First-principles data

cubic Cs2HgCdF6 (No. 225) | r2SCAN, quasi-harmonic to first order | direction-averaged linear expansion coefficient α_L(300 K) computed with the r2SCAN functional 13.2 ×10⁻⁶ K⁻¹ | mean α_L (r²SCAN, 300–1000 K) 14.2 ×10⁻⁶ K⁻¹ | average Grüneisen parameter at room temperature (r2SCAN) 1.16 | α_V B_T (300 K, r²SCAN) 2.41 MPa/K